Calculated properties

According to MACE-MPA-0 (machine-learned potential), ScZrTi2Bi2 (space group I4mm) has a C44 of 33.38 GPa, a ν (Hill average) of 0.319, a longitudinal sound speed in the polycrystalline material of 4.074 km/s, a polycrystalline shear wave velocity of 2.099 km/s and a ΘD (elastic) of 249.6 K.
According to GGA-PBEsol, AlMgIr₂ (space group P4/mmm) (remark: without LO-TO splitting) has a highest phonon wavenumber at q = 0 (without LO–TO splitting) of 388 1/cm.